Crystal & System & Functional & Remark & Result \\
\hline
the reaction CH3N* → CH3* + N* on Ir(111) & - & rev-vdW-DF2 & not checked against measurements & energy change of the surface reaction, each species adsorbed on its own 0.39 eV \\
the reaction Al(CH3)Br* → Al(CH3)* + Br* on Al/Sc-terminated Al3Sc(111) & - & rev-vdW-DF2 & this method puts whole depositions too far uphill & energy change of the surface reaction, each species adsorbed on its own -0.05 eV \\
the reaction SiH3Cl* → SiH2Cl* + H* on Si-terminated C54-TiSi2(111) precovered with 10.3 Cl per nm² & 1.36 nm² cell & r²SCAN+rVV10//rev-vdW-DF2 & not checked against measurements; the surface itself rearranges; the layer rearranges into a lower form than its reference; an adsorbed state may be short-lived; the layer has a lower arrangement that the search missed; may include a further rebuilding of the surface & energy change of the surface reaction, each species adsorbed on its own -0.32 eV \\
the reaction AlH(CH3)2* → Al(CH3)2* + H* on Al-terminated θ-CuAl2(001) precovered with 6.8 CH3 per nm² & 1.46 nm² cell & r²SCAN+rVV10//rev-vdW-DF2 & this method puts whole depositions too far uphill; the surface itself rearranges; the layer rearranges into a higher form than its reference, and a lower one may exist & energy change of the surface reaction, each species adsorbed on its own 0.16 eV \\
dissociation of adsorbed CH3N into CH2N* and H* on Si-terminated CoSi2(111) & - & optB88-vdW//rev-vdW-DF2 & not checked against measurements & energy change of the surface reaction, each species adsorbed on its own -0.11 eV \\
the reaction Ru(CH3)Cl3* + H* → RuCl3* + CH4* on Ru(0001) & - & RPBE//rev-vdW-DF2 & this method puts whole depositions too far uphill & energy change of the surface reaction, each species adsorbed on its own 0.04 eV \\
*MoBr2 → *MoBr + *Br over Mo(110) & - & rev-vdW-DF2 & this method puts whole depositions too far uphill & energy change of the surface reaction, each species adsorbed on its own -0.09 eV \\
(110)-oriented rutile TiO2 whose chlorinated surface holds 2.6 terminal and 2.6 bridging Cl ligands per square nanometre & etch step *TiCl2 + HCl(g) → *TiCl2-Cl + H (on 1 O) (HCl splitting its H-Cl bond), initial-state bond distances from one Ti at the site: 1.83, 1.84, 1.96 and 2.01 Å to O, 2.47 and 2.50 Å to Cl, surface cell of 1.15 nm² & HSE06-D3(BJ)//r²SCAN+rVV10 & not checked against measurements; includes the strain of a crowded layer; other bonds change too; sensitive to the slab's thickness; the product isn't quite the equation's & reaction energy relative to the separated reactants -0.34 eV \\